Simulation summary

PBE+D3 gives rock-salt CaS (Fm-3m) (remark: of the electrons alone, at long wavelengths) a refractive index of 2.25 and a birefringence of 0.000.

PBE+U gives spinel cadmium thiochromite (remark: of the electrons alone, at long wavelengths) a refractive index of 3.01 and a birefringence of 0.000. Experimentally, it has a refractive index of 3.57 (polycrystal, at 633 nm, hot-pressed).

revPBE+D3 gives barite-type plumbous sulfate (remark: D3 may have made this false; of the electrons alone, at long wavelengths) a refractive index of 1.92 and a birefringence of 0.0198. As measured, it has a refractive index of 1.88 (at 589 nm) and a size of the birefringence of 0.017 (anglesite, at 589 nm, gamma minus alpha).

revPBE predicts that Ba$_2$ZnSi$_2$O$_7$ (C2/c, no. 15) (remark: of the electrons alone, at long wavelengths) has a refractive index of 1.76 and a birefringence of 0.0268.

BLYP gives bismuthinite (bismuth sulphide) (Pnma, no. 62) (remark: it relaxed far from the starting structure; of the electrons alone, at long wavelengths) a refractive index of 2.94 and a birefringence of 1.09.

B3LYP gives ZnMoO4 (P-1) (remark: of the electrons alone, at long wavelengths) a refractive index of 1.79 and a birefringence of 0.0693.

r2SCAN with independent particles and G0W0's gap, at long wavelengths gives cubic SrF2 (Fm-3m) (on the r2SCAN structure) a refractive index of 1.42 and a birefringence of 0.000. When it is measured, the refractive index is 1.44 (nominal over transparency range).

revPBE+D3 predicts that bromargyrite (silver monobromide) (remark: of the electrons alone, at long wavelengths) has a refractive index of 2.45 and a birefringence of 0.000. When it is measured, the refractive index is 2.253 (bromargyrite (halite type), at 589 nm).

r2SCAN predicts that pyrite ferrous disulfide (Pa$\bar{3}$, no. 205) (structure relaxed with r2SCAN+rVV10) (remark: of the electrons alone, at long wavelengths) has a refractive index of 3.89 and a birefringence of 0.000. When FeS2 (Pa-3) is measured, the refractive index is 2.5 (pyrite type, at 496 nm).

PBEsol gives calcite calcium carbonate (R$\bar{3}$c, no. 167) (remark: of the electrons alone, at long wavelengths) a refractive index of 1.67 and a birefringence of 0.189. Experimentally, it has a refractive index of 1.58 (powder, average over orientations) and a size of the birefringence of 0.172 (calcite, optically negative).

PBE predicts that BaY2CuO5 (Pnma) (remark: of the electrons alone, at long wavelengths) has a refractive index of 2.50 and a birefringence of 0.468.

r2SCAN+rVV10 with independent particles and HSE06's gap, at long wavelengths gives 2H-SnS2 (P-3m1) (on the r2SCAN+rVV10 structure) a refractive index of 2.64 and a birefringence of 0.122. Experiment gives it a refractive index of 2.16 (at 589 nm, least principal value) and a size of the birefringence of 0.69 (CdI2 type, single crystal, at 690 nm).